DFT results

Calculations on La2TaSbO8 [Cm] with HSE (remark: doubtful: it includes the strain energy of another functional's geometry) yield a LaTaO4–LaSbO4 mixing energy (Cmc21 endmembers as reference) of -1.326 meV per atom.